DFT results

compound	space group	case	method	remark	result	measured
Ba5Hf4S13	No. 139	-	MACE-MPA-0 (machine-learned potential)	-	volume per atom 25.8 Å3/atom	-
CdSn4Se5	No. 87	-	optB88-vdW	doubtful: it includes the strain energy of another functional's geometry	enthalpy of formation -0.46 eV atom⁻¹	-
Y2Rh2Co	Immm	at 15 GPa	DFT (PBEsol)	-	unit-cell edge length a 3.970 Å; mass per unit volume 8.731 g/cm^3; ⟨dNN⟩ 2.539 Å; average nearest-neighbor distance at the 10-coordinate Rh site 2.710 Å	-
hexagonal HgO	-	uniaxial strain ∥ [11-20]: +2%, transverse dimensions constant	HSE06+D3	doubtful	hole eff. mass (directional harmonic avg.) 1.662 m_0	-
C10H10Br6IN2P	C2/m	-	DFT-LDA	doubtful	hole eff. mass (directional harmonic avg.) 1.335 m_0	-
hexagonal NbB2	-	-	CHGNet 0.3.0 (machine-learned potential)	-	G_Hill 50.48 GPa; Hill-averaged Young's modulus 143.1 GPa; c11 374.8 GPa; c12 275.2 GPa; c13 265.3 GPa; c33 289.8 GPa	Young's modulus 630 GPa
KLi3H4Se4	No. 3	-	HSE06 hybrid DFT	-	theoretical direct gap Eg,dir 3.683 eV	-
Ga6AlN3As4	No. 44	strained +1.12% in shear between [010] and [001]	r2SCAN meta-GGA	doubtful: the gap is so narrow that the bands may be crossed or inverted	theoretical energy gap 0.02 eV	-
KMgBiI6	No. 149	+1.5% biaxial strain parallel to (0001)	DFT (PBEsol)	-	ΔE vs. the undeformed cell 1.489 meV per atom; average of the two in-plane principal stresses (tension taken as positive) 0.380 GPa	-
HfZr2Se6	No. 163	-1% biaxial strain parallel to (0001)	HSE12s	-	theoretical direct gap Eg,dir 1.633 eV	-
V2CAs2	No. 166	-1.5% biaxial strain parallel to (0001)	N12	doubtful: the average over energy may be far from the value at the Fermi level itself, and can even change the other way	average DOS within approximately ±0.2 eV of the Fermi level 0.758 states/eV per atom	-
CdMoF6	No. 148	using the MgMoF6 cell parameters	HSE06 hybrid DFT	-	magnetic moment 0.25 Bohr magnetons per atom	-